Compound	Symmetry	Case	Functional	Remark	Result
In<sub>2</sub>Te<sub>2</sub>Se	Cc	electron self-trapping	r2SCAN+rVV10	no self-trapped carrier was found	trapping energy 0.00 eV
silver molybdenum oxide (Ag<sub>6</sub>Mo<sub>10</sub>O<sub>33</sub>)	P-1	hole self-trapping	r²SCAN	-	trapping energy 0.72 eV; level above valence band 1.37 eV; distortion energy 0.65 eV
Rb3PdH5	P4/mbm	self-trapped hole	r²SCAN	-	trapping energy 0.24 eV; level above valence band 1.04 eV; distortion energy 0.80 eV
Ca<sub>3</sub>AsN	Pnma	electron self-trapping	r²SCAN	no self-trapped carrier was found	trapping energy 0.00 eV
calcium aluminum tantalum oxide (CaAlTaO<sub>5</sub>)	C2/c	electron self-trapping	r²SCAN	-	trapping energy 0.36 eV; level below conduction band 1.14 eV; distortion energy 0.78 eV; hopping barrier 0.04 eV
zinc indium selenide (Zn<sub>3</sub>In<sub>2</sub>Se<sub>6</sub>)	R3	electron self-trapping	r2SCAN+rVV10	no self-trapped carrier was found	trapping energy 0.00 eV
gallium(III) sulfide	Imm2	electron self-trapping	r²SCAN	no self-trapped carrier was found	trapping energy 0.00 eV
barium bismuth oxide (Ba<sub>4</sub>Bi<sub>2</sub>O)	I4mm	electron self-trapping	r2SCAN+rVV10	no self-trapped carrier was found	trapping energy 0.00 eV
2H-copper aluminum oxide	P6<sub>3</sub>/mmc	hole self-trapping	r²SCAN	no self-trapped carrier was found	trapping energy 0.00 eV
Cs<sub>2</sub>UO<sub>2</sub>(P<sub>2</sub>O<sub>7</sub>)	Pmmn	electron self-trapping	r²SCAN	-	trapping energy 0.92 eV; level below conduction band 1.80 eV; distortion energy 0.88 eV; hopping barrier 0.32 eV
LuBi(BO<sub>3</sub>)<sub>2</sub>	R-3	hole self-trapping	r²SCAN	-	trapping energy 0.60 eV; level above valence band 1.51 eV; distortion energy 0.91 eV
Ca6Sb2AsP	P21/c	self-trapped electron	r2SCAN+rVV10	no self-trapped carrier was found	trapping energy 0.00 eV